DFT results

1. Zr5SiSb3 [P63/mcm]: r2SCAN L* (CIELAB colour) 77, CIELAB a* (+ red, − green) 4, b* (CIELAB color) 6, chroma C* 7
2. TiMnCo2Ir2In2 [P-4m2, #115]: r2SCAN L* (CIELAB colour) 78, CIELAB a* (+ red, − green) 0.00, b* (CIELAB color) -1, chroma C* 1
3. BaZnIn2Sn [Imm2, #44]: r2SCAN L* (CIELAB colour) 81, CIELAB a* (+ red, − green) 1, b* (CIELAB color) -2, chroma C* 2
4. Sr2Au5Sn2 [C2/m, #12]: r2SCAN L* (CIELAB colour) 80, CIELAB a* (+ red, − green) 2, b* (CIELAB color) 3, chroma C* 3
5. Ca2Pd2Bi [Immm]: r2SCAN L* (CIELAB colour) 77, CIELAB a* (+ red, − green) -2, b* (CIELAB color) 8, chroma C* 8
6. Zr2PtN [Cmcm, #63]: r2SCAN L* (CIELAB colour) 78, CIELAB a* (+ red, − green) -4, b* (CIELAB color) 6, chroma C* 7
7. PdAu3 [Pmmn, #59]: r2SCAN L* (CIELAB colour) 79, CIELAB a* (+ red, − green) 0.00, b* (CIELAB color) 4, chroma C* 4
8. La3Rh2Ge7 [Cmmm, #65]: r2SCAN L* (CIELAB colour) 78, CIELAB a* (+ red, − green) -1, b* (CIELAB color) 2, chroma C* 3
9. Au3In2Bi2 [C2/m, #12]: r2SCAN+rVV10 L* (CIELAB colour) 88, CIELAB a* (+ red, − green) 0.00, b* (CIELAB color) 3, chroma C* 3
10. CuAgAu2 [I4/mmm]: r2SCAN L* (CIELAB colour) 85, CIELAB a* (+ red, − green) 3, b* (CIELAB color) 21, chroma C* 21
11. LaPdSb2 [P4/nmm, #129]: r2SCAN+rVV10 L* (CIELAB colour) 72, CIELAB a* (+ red, − green) -2, b* (CIELAB color) 2, chroma C* 3
12. MnCo3 [I4/mmm, #139]: r2SCAN L* (CIELAB colour) 81, CIELAB a* (+ red, − green) 2, b* (CIELAB color) 2, chroma C* 3
13. SrInGa [Imm2, #44]: r2SCAN L* (CIELAB colour) 82, CIELAB a* (+ red, − green) -4, b* (CIELAB color) -2, chroma C* 4
14. Au3Bi [Pmmn, #59]: r2SCAN L* (CIELAB colour) 82, CIELAB a* (+ red, − green) 1, b* (CIELAB color) -1, chroma C* 1
15. Ca3Ge5 [Cmcm]: r2SCAN L* (CIELAB colour) 76, CIELAB a* (+ red, − green) 1, b* (CIELAB color) -6, chroma C* 6
16. Mg2Rh2As [P4/mbm, #127]: r2SCAN L* (CIELAB colour) 75, CIELAB a* (+ red, − green) 5, b* (CIELAB color) 2, chroma C* 5